r²SCAN+rVV10 with HSE06 band edges run on YMg(100) deposited on barium stannate (100) (remark: this method failed a lab check: a barrier's change between two metals on one substrate) finished: electron barrier = -0.570 eV, hole barrier = 3.15 eV
r²SCAN+rVV10 with HSE06 band edges run on iron platinum (101) deposited on magnesium fluoride (101) (remark: this method failed a lab check: a barrier's change between two metals on one substrate) finished: electron barrier = 3.38 eV, hole barrier = 6.26 eV
r²SCAN+rVV10 with HSE06 band edges run on trinickel diselenide (10-11) deposited on barium sulfide (100) (remark: this method failed a lab check: a barrier's change between two metals on one substrate) finished: electron barrier = 1.46 eV, hole barrier = 1.60 eV
r²SCAN+rVV10 with HSE06 band edges run on iron(110)–1L-ZrNCl interface (remark: this method failed a lab check: a barrier's change between two contacts, against spectra) finished: electron barrier = 0.121 eV, hole barrier = 2.76 eV
r²SCAN with HSE06 band edges run on lutetium monosilicide contact on SiGe(110) finished: electron barrier = 0.693 eV, hole barrier = 0.341 eV
r²SCAN+rVV10 with HSE06 band edges run on copper(001) on top of scheelite-structured calcium molybdate (001) finished: electron barrier = 0.551 eV
r²SCAN+rVV10 with HSE06 band edges run on CuAu3(100) deposited on CuBS2(110) (remark: this method failed a lab check: a barrier's change between two metals on one substrate) finished: electron barrier = 1.50 eV, hole barrier = 1.24 eV
r²SCAN+rVV10 with HSE06 band edges run on MgAg(100) deposited on Bi2TeO6(010) (remark: this method failed a lab check: a barrier's change between two metals on one substrate) finished: electron barrier = 0.303 eV, hole barrier = 2.66 eV
r²SCAN+rVV10 with HSE06 band edges run on tungsten carbide (10-10) deposited on zinc gallate (110) (remark: this method failed a lab check: a barrier's change between two metals on one substrate) finished: electron barrier = 1.36 eV, hole barrier = 3.05 eV
r²SCAN+rVV10 with HSE06 band edges run on aluminum(111) deposited on ilmenite-type calcium stannate (0001) (remark: this method failed a lab check: a barrier's change between two metals on one substrate) finished: electron barrier = 0.102 eV, hole barrier = 4.70 eV
r²SCAN+rVV10 with HSE06 band edges run on tin(100) on top of hafnium oxide (001) (baddeleyite type) finished: electron barrier = 1.59 eV
r²SCAN+rVV10 with HSE06 band edges run on tantalum nitride (11-20) [P-62m] deposited on barium germanate (001) (remark: this method failed a lab check: a barrier's change between two metals on one substrate) finished: electron barrier = 1.80 eV, hole barrier = 3.71 eV
r²SCAN+rVV10 with HSE06 band edges run on iron platinum (100) deposited on strontium dialuminate (001), lattice match 3 (remark: this method failed a lab check: a barrier's change between two metals on one substrate) finished: electron barrier = 1.71 eV, hole barrier = 3.88 eV
r²SCAN+rVV10 with HSE06 band edges run on tetragonal molybdenum dioxide (100) deposited on cubic germanium telluride (111) (remark: this method failed a lab check: a barrier's change between two metals on one substrate) finished: electron barrier = 0.532 eV, hole barrier = -0.251 eV
r²SCAN+rVV10 with HSE06 band edges run on CuAl(001) deposited on Cu2CdGeTe4(001) (remark: this method failed a lab check: a barrier's change between two metals on one substrate) finished: electron barrier = 0.329 eV, hole barrier = 0.197 eV
r²SCAN+rVV10 with HSE06 band edges run on scandium trialuminide (110) deposited on sodium tetrafluoroaluminate (010) (remark: this method failed a lab check: a barrier's change between two metals on one substrate) finished: electron barrier = 1.75 eV, hole barrier = 7.55 eV
r²SCAN+rVV10 with HSE06 band edges run on tungsten(110) on top of spinel-structured zinc gallate (001) finished: electron barrier = 0.809 eV
r²SCAN+rVV10 with HSE06 band edges run on zirconium ditelluride (0001) deposited on CaZn2P2(0001) (remark: this method failed a lab check: a barrier's change between two metals on one substrate) finished: electron barrier = 1.47 eV, hole barrier = 0.0231 eV
r²SCAN+rVV10 with HSE06 band edges run on Fd-3m SrPd2(111) on Fm-3m Rb2Se(111) (remark: this method failed a lab check: a barrier's change between two metals on one substrate) finished: electron barrier = 0.0389 eV, hole barrier = 2.59 eV
r²SCAN+rVV10 with HSE06 band edges run on Sn(100) on Li2O(111) (antifluorite structure) finished: electron barrier = 5.09 eV
r²SCAN+rVV10 with HSE06 band edges run on vanadium diselenide–1L-GaSe interface (remark: this method failed a lab check: a barrier's change between two contacts, against spectra) finished: electron barrier = 1.74 eV, hole barrier = 1.25 eV
r²SCAN+rVV10 with HSE06 band edges run on Pd3Te2(110) deposited on BaMg2Sb2(0001) (remark: this method failed a lab check: a barrier's change between two metals on one substrate) finished: electron barrier = 0.624 eV, hole barrier = 0.542 eV
r²SCAN+rVV10 with HSE06 band edges run on nickel(100)–1L-WSi2N4 interface (remark: this method failed a lab check: a barrier's change between two contacts, against spectra) finished: electron barrier = 0.360 eV, hole barrier = 2.33 eV
r²SCAN+rVV10 with HSE06 band edges run on thulium(10-10) deposited on praseodymium niobate (010) (remark: this method failed a lab check: a barrier's change between two metals on one substrate; 4f levels left out) finished: electron barrier = 0.391 eV, hole barrier = 4.85 eV